Simulation summary

Cu3HgTe4 in P-43m by LDA → formation enthalpy 0.0 eV per atom
Ba2SrTlO in P4/mmm by PBEsol → formation enthalpy -1.3 eV per atom
Sc5Ga3N8 in P2/m by RPA@r2SCAN → formation enthalpy -1.3 eV per atom
Sr2NiAu in P63/mmc by r2SCAN → formation enthalpy -0.3 eV per atom
Li2UO4 in I4/mmm by revTPSS → formation enthalpy -2.5 eV per atom; vs experiment: Li2UO4 (Pnma): formation enthalpy -1967.4 kJ/mol (298.15 K, solution calorimetry)
SrGa2As2 in R-3m by SevenNet-l3i5 (machine-learned potential) → formation enthalpy -0.6 eV per atom
Ca2Pb3O8 in C2/m by HSE06 → formation enthalpy -1.6 eV per atom
HfTi2S6 in C2/m by HSE06+D3(BJ) (remark: doubtful: it includes the strain energy of another functional's geometry) → formation enthalpy -1.6 eV per atom
In2Ga3As2Sb3 in R3m by r2SCAN → formation enthalpy -0.3 eV per atom
CrFe2Co in I-4m2 by MACE-MPA-0 (machine-learned potential) → formation enthalpy 0.1 eV per atom
MoAg in Pmma by RPA@r2SCAN → formation enthalpy 0.5 eV per atom
CdWSe4 in P2/c by r2SCAN (remark: doubtful: it includes the strain energy of another functional's geometry) → formation enthalpy -0.3 eV per atom
Pd6Te in R-3m by r2SCAN → formation enthalpy -0.1 eV per atom
Ag2GaAsSe4 in I-4 by AM05 → formation enthalpy -0.2 eV per atom
ZrNi2Cu in I4/mmm by r2SCAN → formation enthalpy -0.3 eV per atom
FeRh2Al3 in P4/mmm by r2SCAN → formation enthalpy -0.8 eV per atom
Au3Ag7 in C2/m by r2SCAN → formation enthalpy -0.1 eV per atom
cubic Laves phase LaAl2 in Fd-3m by vdW-DF → formation enthalpy -0.5 eV per atom; vs experiment: formation enthalpy -36.1 kcal/mol (298 K)
FeAu4PdSb in P4/mmm by r2SCAN (remark: not the ground state) → formation enthalpy 0.0 eV per atom
Ti5Ni6Cu in Immm by MACE-MPA-0 (machine-learned potential) → formation enthalpy -0.3 eV per atom
Mo2NiCuAl6 in Amm2 by PET-OMat-S (machine-learned potential) → formation enthalpy -0.2 eV per atom
Bi2S3 in P2_1/c by HSE06+D3(BJ) (remark: doubtful: it includes the strain energy of another functional's geometry) → formation enthalpy -0.4 eV per atom; vs experiment: Bi2S3 (Pnma): formation enthalpy -143 kJ/mol (298 K)
SrCu2BiF8 in P-1 by PBEsol → formation enthalpy -2.3 eV per atom
URh2Sn2 in I4/mmm by HSE06 (remark: not the ground state) → formation enthalpy -0.7 eV per atom
CdHf2Mo in P4/mmm by PET-MAD-S 1.6 (machine-learned potential) → formation enthalpy -0.1 eV per atom
LaCoNiGa5 in C2/c by r2SCAN+rVV10 (remark: doubtful: it includes the strain energy of another functional's geometry) → formation enthalpy -0.5 eV per atom
Mg3Y4Fe2 in P2/m by MACE-MPA-0 (machine-learned potential) → formation enthalpy 0.0 eV per atom
Sn5Ge3O8 in I4mm by LDA (remark: doubtful: it includes the strain energy of another functional's geometry) → formation enthalpy -1.4 eV per atom
Rh7Sn3 in C2/m by WC (remark: doubtful: it includes the strain energy of another functional's geometry) → formation enthalpy -0.3 eV per atom
WRh3 in I4/mmm by PET-MAD-S 1.6 (machine-learned potential) → formation enthalpy -0.2 eV per atom
TaSn in F-43m by mBEEF → formation enthalpy 1.7 eV per atom
Mg2Sc2Pt3 in R-3m by HSE06 (remark: doubtful: it includes the strain energy of another functional's geometry) → formation enthalpy -1.1 eV per atom